- bare W(110), reaction Hf(MeCp)2Me(OMe) → Hf(MeCp)2(OMe)* + Me* (Hf(MeCp)2Me(OMe) = methoxo(methyl)bis(methylcyclopentadienyl)hafnium) at a full inhibitor layer of ethanol (bound by EtOH → C2H5O* + ½ H2; 6.7 per nm²), 1.48 nm² cell: r²SCAN+rVV10 (remark: not checked against measurements; a product has no bond to the surface, and might desorb; the inhibitors move aside, over an unknown barrier) reaction energy (from the separated reactants to the adsorbed products) 0.37 eV
- polar orthorhombic (Pca21) Hf0.5Zr0.5O2 with Sc on 6.25% of the cation sites and compensating vacancies on 1.56% of the O sites, (111) film at +2% biaxial strain, one quasi-random Hf15Zr15Sc2O63 cell, uniform polarization reversal through the tetragonal structure: r²SCAN+rVV10 volume per cation site (at the transition state) 33.96 Å³, theoretical band gap (at the transition state) 4.23 eV
- InGaZnO4 (amorphous, low density, 5.53 g/cm³), Ga atom (neighbours O at 1.76, 1.82 and 1.94 Å; H at 1.72 Å; nearest metal Zn at 3.03 Å; 1.72 Å from the defect) at an O vacancy holding one H (charge +1; as H on metal; the missing O was bonded to 1 In and 2 Ga; nearest metals Ga at 1.8 Å, Ga at 1.8 Å, In at 2.2 Å, Zn at 3.4 Å and In at 3.4 Å): DFT (r2SCAN) (remark: not checked against measurements; a learned potential made the glass; without the cell's charged background, about 0.2 eV higher per unit of positive charge; with the core hole its sign may differ) initial-state Ga 1s binding-energy shift (relative to its element's mean in the defect-free film) 0.93 eV, initial-state Ga 1s binding-energy shift (relative to the same atom without the defect) 0.84 eV
- quartz (silica) [P3221], substitutional silver on the silicon site, charge 0, spin 1/2, about C2 symmetry, nucleus: Si with 4 O at 1.60 to 1.62 Å, 3.6 Å from the atom with the most spin, mean of 2 alike: DD-PBE0 on HSE06 geometries (remark: HSE06, which gave the structure, may spread the hole too far) net spin on the atom (in its Voronoi cell) 0.001 electrons
- zincblende aluminum arsenide, substitutional hydrogen on the arsenic site, neutral, H relaxed off the site, like an interstitial beside a vacancy, 1e20 defects/cm³: HSE06 (partly with r²SCAN force constants) + T-matrix and Boltzmann transport (remark: the same calculation in r2SCAN missed its lab check) mean phonon-defect scattering rate from the mass change alone (0.5 THz) 0.015 ns⁻¹, mean phonon-defect scattering rate from the mass change alone (1 THz) 0.23 ns⁻¹, mean phonon-defect scattering rate from the mass change alone (1.5 THz) 1.2 ns⁻¹, mean phonon-defect scattering rate from the mass change alone (2 THz) 3.8 ns⁻¹, mean phonon-defect scattering rate from the mass change alone (3 THz) 23 ns⁻¹, mean phonon-defect scattering rate from the mass change alone (4 THz) 71 ns⁻¹
- diffusion of the Cu vacancy along the (112)[1-10] symmetric tilt grain boundary in θ-CuAl2: DFT (r2SCAN) (remark: not checked against measurements) segregation energy from the same defect in bulk CuAl2 (negative if bound) -0.79 eV
- the gas-phase reaction SiH3Me + HF → SiH3F + CH4: PBE0-D3(BJ) reaction enthalpy at 298 K -117.2 kJ/mol, reaction entropy at 298 K and 1 bar -4 J/(mol K)
- amorphous Ga-Zn oxide (Ga:Zn = 1:5), H atom (neighbours Zn at 1.60 Å (which has 3 O), Zn at 1.70 Å (3 O); nearest O at 2.72 and 2.73 Å) at an O vacancy holding one H (charge 0; as H on metal; the missing O was bonded to 4 Zn; nearest metals Zn at 1.7 Å, Zn at 2.1 Å, Zn at 2.2 Å, Zn at 2.7 Å and Ga at 3.2 Å): LAK on r²SCAN geometries (remark: a learned potential made the glass; it may ionize in a larger cell; this form is never the stable one in HSE06) net s spin on the atom (in its PAW sphere) 0.012 electrons
- entrance-channel complex of the gas-phase IrF6 + Zn(C2H5)2 → Ir(C2H5)F5 + Zn(C2H5)F exchange reaction, quartet: ωB97X-D3(BJ) entropy at 298 K and 1 bar relative to the separated reactants -133.4 J/(mol K), F-Zn distance (additional bond between the two reactants) 2.08 Å, F-Zn Mayer bond order (additional bond between the two reactants) 0.28, total Hirshfeld charge on the first reactant's atoms -0.46 e, net spin population on the first reactant's atoms 2.01
- decomposition of adsorbed Rh(PF3)2 to adsorbed Rh(PF3) and adsorbed PF3 on Al/Rh-terminated RhAl(110): optB88-vdW//rev-vdW-DF2 (remark: the same calculation in rev-vdW-DF2 missed its lab check; an earlier saddle may be higher) activation barrier from the adsorbed reactant 0.68 eV
- amorphous In-Ga-Zn-O (In:Ga:Zn = 2:1:2), O vacancy (charge +1; the missing O was bonded to 2 In and 2 Zn; nearest metals Zn at 1.8 Å, Zn at 1.9 Å, In at 2.2 Å, In at 2.6 Å and Ga at 3.3 Å): HSE06 on r²SCAN geometries (remark: not checked against measurements; a learned potential made the glass; it may ionize in a larger cell; this form is never the stable one in HSE06) standard deviation of the whole ESR pattern from In, Ga and H hyperfine splittings 32.0 mT, standard deviation of the whole ESR pattern from In, Ga and H hyperfine splittings (without the nucleus that adds most) 9.8 mT, participation ratio of the spin (as a share of a cell of about 160 atoms) 0.067
- GaN (wurtzite), Ca content 12.5% and Hf content 12.5% of cation sites, stress-free, one quasi-random Ga36Ca6Hf6N48 cell: DFT-PBEsol (remark: not checked against measurements) longitudinal sound speed along c at open circuit 6.36 km/s
- zincblende Si0.5Ge0.5, defect pair of interstitial hydrogen and substitutional boron on the germanium site, an ordered alloy, charge -1, spin 1/2, about C3v symmetry, nucleus: Si with 4 Ge at 2.40 Å, 8.09 Å from the atom with the most spin, mean of 3 alike: PBEsol on HSE06 geometries (remark: this charge is never the stable one; probably depends on the cell's size) net spin on the atom (in its Voronoi cell) 0.010 electrons
- gaseous SnMe3(acac), name: (acetylacetonato)trimethyltin: ωB97M-V without VV10//ωB97X-D3(BJ) dipole moment 1.72 D
- SiHMe3 adsorbed on bare Pt(111), coverage 0.94 per nm², intact: r²SCAN+rVV10 (remark: this method missed its lab check; at best metastable, as a reacted form is lower in r2SCAN+rVV10) adsorption energy (negative if bound) -0.64 eV
- reaction IrF6* + AlH2* → IrF5* + AlH2F* on the Al/Ir-terminated IrAl(110) surface: RPBE//rev-vdW-DF2 (remark: this method puts whole depositions too far uphill; the surface itself rearranges; a bond is so stretched that an adsorbate may be little more than its pieces) reaction energy (each species adsorbed separately) -3.73 eV
- Nb2O5 (amorphous), one Ar atom, at one cell's bottleneck, in a ring of 6 Nb and 6 O atoms, centred 2.04 Å from the nearest atom of the undisturbed glass, closest contact Ar to O 2.71 Å: PBE0-D3(BJ) on r²SCAN+rVV10 geometries (remark: not checked against measurements; a learned potential made the glass; bonds of the glass change) barrier to permeation (highest point of the easiest path through the glass, relative to the free gas) 0.99 eV, barrier to diffusion (highest point of the easiest path through the glass, relative to the lowest site) 1.17 eV
- an isolated pair of neutral H and K atoms, lowest electronic state found, classical scattering by the repulsive part of the potential, by centre-of-mass energy: scalar-relativistic CCSD(T) (remark: not checked against measurements; less sure, as one determinant describes the pair poorly) momentum-transfer cross section (at 300 eV) 0.344 Å², momentum-transfer cross section (at 1000 eV) 0.0967 Å², momentum-transfer cross section (at 3000 eV) 0.0251 Å²
- Al(CH3)3 on Rh(111) with 7.0 preadsorbed CH3 per nm², 1.01 nm² cell: RPBE//rev-vdW-DF2 (remark: the same calculation in rev-vdW-DF2 missed its lab check on clean surfaces; it binds differently on the clean surface) change in adsorption energy from the clean surface (positive if weaker) 0.98 eV
- initial complex formed between NbI5 and CH3OH in the gas phase before protolytic cleavage to Nb(CH3O)I4 and HI, singlet: PW6B95-D3(BJ)//ωB97X-D3(BJ) (remark: not checked against measurements) enthalpy at 298 K relative to the separated reactants -66.1 kJ/mol
- anatase titanium dioxide [I41/amd], interstitial chlorine, in the lowest form on its migration path: DFT-PBEsol (remark: a rival form or path lies close; not checked against measurements) relaxation volume (charge -1, Fermi level at the valence band top) 15.5 Å³, relaxation volume (charge -1, Fermi level at the conduction band bottom) 16.7 Å³
- solid Bi(Me)3, molecular crystal, space group P-1, 2 formula units per primitive cell: r²SCAN+rVV10//rev-vdW-DF2 (remark: the same calculation in rev-vdW-DF2 missed its lab check on differences between like compounds; melting and decomposition are ignored) log10 of the vapor pressure in Pa (-125 °C) -3.4, log10 of the vapor pressure in Pa (-75 °C) 1.0, log10 of the vapor pressure in Pa (-25 °C) 3.6, log10 of the vapor pressure in Pa (25 °C) 5.2, sublimation temperature at a vapor pressure of 1 Torr 218 K
- surface decomposition of SiF2CH3* to SiFCH3* + F* on the Si termination of NbSi2(10-12): harmonic transition-state theory on RPBE//rev-vdW-DF2 log10 of the forward rate constant in s⁻¹ (200 °C) 7.0, log10 of the forward rate constant in s⁻¹ (300 °C) 8.0, log10 of the forward rate constant in s⁻¹ (400 °C) 8.7, log10 of the backward rate constant in s⁻¹ (300 °C, per site at unit coverages) 10.9
- single F atom on a pristine freestanding 1H-WS2 monolayer: r²SCAN+rVV10 (remark: barely checked against measurements) binding energy (at its deepest site, against the free atom, positive if bound) 1.31 eV, energy relative to ½ F2 (at its deepest site) -0.47 eV